DFT results

A slab model of the (10-10) surface of Zr8NO2 (approximately 12 Å thick, indexed in the ordered unit cell, with Se on the outermost O sites) was studied in HSEsol, where its theoretical Eg equals 0.00 eV. the (11-20) rhombohedral Pt6Ba2GeAs surface (R-3m, #166) (10.0-Å-thick slab) was studied in HISS, where its theoretical Eg equals 0.00 eV. Within PBEsol, the (1 1 0) α-CV2 surface (3.5-Å-thick slab) is found to have a theoretical Eg of 0.00 eV. In experiments on bulk VC0.5 (alloy, orthorhombic, Pbcn), the band gap is 0 eV (a metal, no gap). A slab model of the (010) surface of InTi4 (film thickness ca. 8 Å, Miller indices {001} in the underlying tetragonal lattice, Tl substitution at the outermost In positions) was studied in HSE12, where its theoretical Eg equals 0.00 eV.